Simulation summary

| Crystal | Symmetry | Case | Method | Remark | Result | experiment |
|---|---|---|---|---|---|---|
| alpha-MgSO<sub>4</sub> | - | - | G0W0+BSE | - | E<sub>b</sub> (lowest direct exciton) 1.440 eV; BSE refractive index at 589 nm 1.573 | refractive index 1.56 (orthorhombic, at 589 nm, single value) |
| LuH<sub>2</sub>O<sub>2</sub>Cl | P2<sub>1</sub>/m, #11 | - | HSE06+BSE | doubtful | E<sub>b</sub> (lowest direct exciton) 1.318 eV; optical gap (lowest bright exciton) 5.214 eV; BSE refractive index at 589 nm 1.885 | - |
| Ba2ZnF6 | P-3m1 | +1.5% uniaxial strain along [0001] | HSE06+BSE | - | E<sub>b</sub> (lowest direct exciton) 1.708 eV; BSE refractive index at 589 nm 1.655 | - |
| Sc<sub>2</sub>TiGeO<sub>7</sub> | Cm, #8 | - | HSE06+BSE | - | E<sub>b</sub> (lowest direct exciton) 1.419 eV; optical gap (lowest bright exciton) 4.667 eV; BSE refractive index at 589 nm 2.079 | - |